DFT results

## Co-doped tetragonal (P42/nmc) ZrO<sub>2</sub> with Co on 9.38% of cation sites and compensating vacancies on 4.69% of O sites, zero external stress, random alloy modelled by one Zr<sub>29</sub>Co<sub>3</sub>O<sub>61</sub> SQS
DFT-HSE06 results
remark: the same calculation in r2SCAN+rVV10 missed its lab check; the tetragonal cell is distorted, and is tetragonal only on average
direction-averaged clamped-strain static permittivity: 33.5
minimum principal static dielectric constant (clamped, constant strain): 21.5
middle principal static relative permittivity at fixed strain: 33.9
largest principal static dielectric constant at fixed strain: 45.2

## diamond(111), with one H on each top C atom, band of the antisymmetric Hf-Cl stretch of Cl bonded to Hf (2 modes per cell) at the reacting site after the step C-H* + HfCl4 → C-HfCl3* + HCl, 0.9 nm² cell
DFT-PBEsol results
remark: the product may have lower forms
intensity-weighted average harmonic wavenumber: 369 cm^-1

## initially clean GaN(10-10) with 6.1 adsorbed HF molecules per nm², removal of one surface atom as GaF3(g), surface area of 0.99 nm² per cell
RPBE//r2SCAN+rVV10 results
remark: not checked against measurements; an upper bound
removal energy at the easiest site found, with any ligands taken from the surface: 5.39 eV

## an interstitial O2 molecule in amorphous In-Ga-Zn oxide (In:Ga:Zn = 2:1:3), at a site beside a void where it rests at charge 0 as a triplet O2 molecule, with O bonded to no metal, and O bonded to no metal
HSE06 (relaxed in HSE06) results
remark: a learned potential made the glass; not checked against measurements, and a related check on crystals missed; one site in one model
correlation energy U including structural relaxation: -0.42 eV

## Ta((CH3)3CNH2)(NH2) adsorbed on N-terminated ε-TaN(10-11)
r2SCAN+rVV10//rev-vdW-DF2 results
remark: the same calculation in rev-vdW-DF2 missed its lab check
formation energy w.r.t. Ta(s) + CH<sub>4</sub>(g) + NH<sub>3</sub>(g) + H<sub>2</sub>(g): 0.46 eV

## 3-atom Cu cluster on hydroxylated monoclinic HfO2(-111), with 2.3 terminal OH and 2.3 bridging OH per nm², adsorbed without reacting with the surface
rev-vdW-DF2 results
remark: the same calculation in r2SCAN+rVV10 missed its lab check
energy of the heaped or upright form less the flat-lying form: 0.24 eV

## gaseous YH(OEt)2, name: diethoxohydridoyttrium
PBE0-D3(BJ)//ωB97X-D3(BJ) results
remark: not checked against measurements
IE_v: 8.48 eV
adiabatic IE: 8.02 eV
VEA: 0.40 eV
adiabatic electron affinity (AEA): 0.63 eV
E(neutral) − E(anion) at the anion's equilibrium geometry: 0.77 eV

## asymmetric 44.4° grain boundary (1 -11 5)/(-1 -1 1) (Σ21) in fcc Rh
DFT-r2SCAN results
remark: not checked against measurements
grain-boundary energy γ<sub>GB</sub>: 1.48 J/m^2

## wurtzite Al<sub>0.67</sub>Sc<sub>0.33</sub>N co-doped with Mg on 4.17% of cation sites and O on 4.17% of anion sites, zero external stress, random alloy modelled by one Al<sub>30</sub>Sc<sub>16</sub>Mg<sub>2</sub>N<sub>46</sub>O<sub>2</sub> SQS
DFT-r2SCAN results
remark: the same calculation in r2SCAN+rVV10 missed its lab check
optical dielectric constant normal to the c-axis: 4.89
high-frequency dielectric constant parallel to the c axis: 5.13

## Br atom transfer from adsorbed SiH<sub>2</sub>Br to the Si-terminated (112) surface of tetragonal MoSi<sub>2</sub>, leaving SiH<sub>2</sub>*
optB88-vdW//rev-vdW-DF2 results
remark: not checked against measurements
ΔE of reaction with adsorbates at infinite separation: -0.41 eV

## HfO2/SiO2 on Si(110), O atom (bonded to 4 Hf at 2.08 to 2.41 Å; 3.5 Å into the amorphous HfO2 from the SiO2/HfO2 interface nearest the channel's lower face) in a stack
r2SCAN ΔSCF on HSE06 geometries results
remark: atoms' shifts narrowly missed their lab check; one small model of the interface; includes this model's interface dipole
O 1s photoelectron peak shift in binding energy, zeroed at the mean line within the amorphous SiO<sub>2</sub> film on the channel's upper side: -1.54 eV

## amorphous In-Zn oxide (In:Zn = 1:1), In atom (bonded to 5 O; 3.92 Å from the defect) at interstitial H (charge -1; as H on metal; nearest metals Zn at 1.6 Å, Zn at 1.8 Å, In at 2.6 Å, In at 2.8 Å and Zn at 3.2 Å)
DFT-r2SCAN results
remark: not checked against measurements; a learned potential made the glass; usually not the lowest form at this charge; includes a lasting rearrangement of the glass; without the cell's charged background, about 0.2 eV higher per unit of positive charge; with the core hole its sign may differ
In 1s BE shift (initial state only) vs. mean In BE of the defect-free film: -0.18 eV
In 1s binding energy shift in the initial-state approximation, relative to the same atom without the defect: 0.06 eV